TiVS₂ [P-31m, no. 162] was studied in r2SCAN-L, where its theoretical energy band gap equals 0.0 eV.
Within LAK, FeCo₇ [Fm-3m, no. 225] (biaxial ε_∥ = +2%, (001) plane) is found to have a D(E) averaged from about 0.2 eV below to about 0.2 eV above E_F of 0.658 states/eV per atom, a spin polarisation near the Fermi level of -56.71 %, a maximum site-projected spin moment of 3.072 μB, a strain energy per atom of 3.041 meV/atom and a direction-averaged in-plane stress σ_ip (positive for tension) of 1.755 GPa.
AgCu₈ [C2/m, no. 12] was studied in PBEsol (remark: doubtful: the k-mesh, or the interpolation on it, may be too coarse), where its D(E) averaged from about 0.2 eV below to about 0.2 eV above E_F equals 0.310 states/eV per atom.
K₅AgO₂Se [P4/mmm, no. 123] was studied in PET-MAD-S 1.6 (machine-learned potential), where its G_H equals 7.65 GPa, its Hill Young's modulus E_H equals 20.94 GPa, its elastic tensor component C11 equals 47.02 GPa, its elastic tensor component C12 equals 10.92 GPa, its elastic tensor component C13 equals 16.79 GPa and its elastic tensor component C33 equals 60.73 GPa.
Within HSE06, YAl₂GaN₄ [Cmmm, no. 65] is found to have an electron band mass of 0.32 m_0.
Co3Pd2Si5 [P4/mmm] was studied in PET-OMat-S (machine-learned potential), where its ΔE_f equals -0.3 eV per atom.
Au₅NiAs [P4/mmm, no. 123] was studied in MACE-MPA-0 (machine-learned potential), where its ΔE_f equals 0.1 eV per atom.
Within r2SCAN-L, SiTe₂ (silicon ditelluride) [I4/mcm, no. 140] is found to have a ΔE_f of 0.4 eV per atom.